DFT-r2SCAN predicts that Mg4Sn4O11 (#1) has a cell volume per atom of 11.4 Å^3/atom. DFT-HSE06 gives Ti2AlN (P63/mmc) a calculated energy gap of 0.00 eV. Experimentally, it has a band gap of 0 eV (MAX phase, a metal, no gap). DFT-r2SCAN predicts that a (11-20)-oriented Pt3B surface (#191) has a surface formation energy of 1.15 J/m^2. DFT-r2SCAN predicts that tetragonal TiIr has a K_0 of 246 GPa.